First-principles data

Calculations on Rb2SeI4 (space group I4/mmm, No. 139) with hybrid DFT (HSE06) yield a calculated lowest direct bandgap of 2.605 eV, a direction-averaged hole mass m_h (harmonic mean) of 3.953 m₀, a Voigt–Reuss–Hill shear modulus of 4.06 GPa, a Young's modulus E in the Hill approximation of 10.27 GPa, a C11 of 15.14 GPa and a C12 of 3.26 GPa.